Calculated properties

## rock salt MnS
HSE06+D3 results
net magnetization: 0.00 μ_B/atom

## Sr4Pt4GeP3 (P-6m2)
r2SCAN results
cell volume per atom: 22.5 Å³ per atom

## Mg3PdAl5 (P-62m, hexagonal)
r2SCAN results
net magnetization: 0.00 μ_B/atom

## RbWSbO6 (Ima2)
HSE06 results
theoretical electronic band gap: 4.41 eV